Simulation summary

r²SCAN run on amorphous InGaZnO4 (a-InGaZnO4), O atom (bonded to 1 In, 1 Ga and 1 Zn; to 1 In, 1 Ga and 2 Zn without the defect; 1.74 Å from the defect) at an O vacancy (charge +2; the missing O was bonded to 2 Ga and 1 Zn; nearest metals Zn at 1.8 Å, Ga at 2.2 Å, Ga at 2.3 Å, Zn at 2.9 Å and Zn at 3.4 Å) (remark: not checked against measurements; a learned potential made the glass; without the cell's charged background, about 0.2 eV higher per unit of positive charge; with the core hole its sign may differ) finished: initial-state ΔBE(O 1s) vs. the O mean in the defect-free film = -0.01 eV, initial-state oxygen 1s core-electron binding energy minus that of the same atom without the defect = -0.58 eV